{"compound": "rhombohedral Na5Ag2Tl5 (11-26) surface", "space_group": "R-3m", "method": "r²SCAN", "vacuum work function [eV]": 3.0}
{"compound": "rock-salt ScBi (100) surface", "method": "r²SCAN", "vacuum work function [eV]": 4.1}
{"compound": "SrCa2Zn4", "space_group": "Immm", "system": "(107) surface", "method": "r²SCAN", "vacuum work function [eV]": 2.9}
{"compound": "monoclinic Ca5Au2 (111) surface", "space_group": "C2/c", "method": "r²SCAN", "vacuum work function [eV]": 2.7}
{"compound": "orthorhombic TiW2Si6 (001) surface", "space_group": "C222", "method": "r²SCAN", "vacuum work function [eV]": 4.4}
{"compound": "monoclinic Sc2Ti3Ge4 (11-3) surface", "space_group": "P21/c", "method": "r²SCAN", "vacuum work function [eV]": 3.9}
{"compound": "Pa2Os", "space_group": "I4/mcm", "system": "(312) surface", "method": "r2SCAN+rVV10", "vacuum work function [eV]": 3.6}
{"compound": "orthorhombic Hf3C2O (103) surface", "space_group": "Immm", "method": "r²SCAN", "vacuum work function [eV]": 2.7}
{"compound": "orthorhombic ZrCoP (013) surface", "space_group": "Pnma", "system": "nonmagnetic calculation", "method": "r²SCAN", "vacuum work function [eV]": 3.8}
{"compound": "Heusler Co2MnSb (110) surface", "method": "r²SCAN", "vacuum work function [eV]": 4.4}
{"compound": "Mg5NiPt6", "space_group": "Immm", "system": "(001) surface", "method": "r²SCAN", "vacuum work function [eV]": 4.2}
{"compound": "orthorhombic Sr2Ga3 (010) surface", "space_group": "Cmcm", "method": "r2SCAN+rVV10", "vacuum work function [eV]": 2.6}
{"compound": "Hf2InN", "space_group": "P63/mmc", "system": "(10-10) surface", "method": "r²SCAN", "vacuum work function [eV]": 3.7}
{"compound": "tetragonal Zr3Si2 (310) surface", "space_group": "P4/mbm", "method": "r²SCAN", "vacuum work function [eV]": 3.8}
{"compound": "cubic DyNiBi (100) surface", "space_group": "F-43m", "system": "nonmagnetic calculation", "method": "r²SCAN", "vacuum work function [eV]": 3.4}
{"compound": "orthorhombic LaNi4Pt (041) surface", "space_group": "Cmmm", "method": "r²SCAN", "vacuum work function [eV]": 3.8}
{"compound": "Ca2Ni2Zn", "space_group": "Immm", "system": "(001) surface, no spin", "method": "r²SCAN", "vacuum work function [eV]": 2.3}
{"compound": "trigonal Sr3CaIr2O9 (01-12) surface", "space_group": "P-3m1", "method": "r²SCAN", "vacuum work function [eV]": 4.1}
{"compound": "trigonal TbAl2Si2 (10-11) surface", "space_group": "P-3m1", "method": "r2SCAN+rVV10", "vacuum work function [eV]": 3.5}
{"compound": "monoclinic Pd3AgBi (10-1) surface", "space_group": "P21/m", "method": "PBEsol", "vacuum work function [eV]": 4.5}
{"compound": "tetragonal PbTe2 (213) surface", "space_group": "I4/mcm", "method": "r²SCAN", "vacuum work function [eV]": 4.8}
{"compound": "trigonal Ti6Ga2N (0001) surface", "space_group": "P-3m1", "method": "r²SCAN", "vacuum work function [eV]": 4.2}
{"compound": "tetragonal Mg4CuIn3 (104) surface", "space_group": "P4/mmm", "method": "r²SCAN", "vacuum work function [eV]": 3.9}
{"compound": "Tb3P2S", "space_group": "Immm", "system": "(103) surface", "method": "r²SCAN", "vacuum work function [eV]": 3.0}
{"compound": "orthorhombic Ho3Pd3Ga8 (123) surface", "space_group": "Immm", "method": "r²SCAN", "vacuum work function [eV]": 4.2}
{"compound": "CrB-type MnB (130) surface", "method": "r²SCAN", "vacuum work function [eV]": 4.4}
{"compound": "hexagonal Ba3In (11-21) surface", "space_group": "P63/m", "method": "r²SCAN", "vacuum work function [eV]": 2.5}
{"compound": "PtTl2", "space_group": "I4/mcm", "system": "(100) surface", "method": "r²SCAN", "vacuum work function [eV]": 3.7}
{"compound": "CaY3In4", "space_group": "R-3m", "system": "(10-10) surface", "method": "r2SCAN+rVV10", "vacuum work function [eV]": 3.3}
{"compound": "ZrAgZn", "space_group": "P63/mmc", "system": "(11-24) surface", "method": "r²SCAN", "vacuum work function [eV]": 4.0}
{"compound": "monoclinic Sc6Ni2N (10-3) surface", "space_group": "P21/c", "system": "nonmagnetic calculation", "method": "r²SCAN", "vacuum work function [eV]": 3.4}
{"compound": "alpha-Ti3SiC2 (10-10) surface", "expt.": "Ti3SiC2 (P63/mmc): work function = 5.07 eV", "method": "r²SCAN", "vacuum work function [eV]": 4.0}